Calculated properties

[HSE06] Hf3TaSiGe [Ama2]: calculated band gap = 0.00 eV